OTa6 in C2/m by r2SCAN → density 16.05 g/cm³, decomposition energy ΔE_d (compound minus competing phases) 7 meV per atom, electronic DOS g(E_F) 0.52 per eV per atom
TiOF in P4/mmm by rev-vdW-DF2 → density 4.27 g/cm³, decomposition energy ΔE_d (compound minus competing phases) -13 meV per atom, electronic DOS g(E_F) 0.43 per eV per atom [observed: TiOF (rutile, P42/mnm): density = 4.22 g/cm³ (X-ray density, X-ray cell)]